Calculated properties

chlorine-passivated silicon (001) surface with 2×1 periodicity, reaction PH3(g) + Cl* → PH2* + HCl(g) (exchange with a surface group; the two bonds swap partners) at a surface Si atom, cell cross-section 2.36 nm² parallel to the surface | ωB97M-V//r2SCAN+rVV10 with a CCSD(T) cluster correction (remark: not checked against measurements) | barrier height referenced to the adsorbed state: 1.13 eV | ΔE‡ measured from the infinitely separated reactants: 0.98 eV | reverse activation energy from an intermediate: 0.11 eV